Simulation summary

Ti4AlC3 in P63/mmc, (10-12) surface / r²SCAN / specific surface energy: 2.35 J m⁻²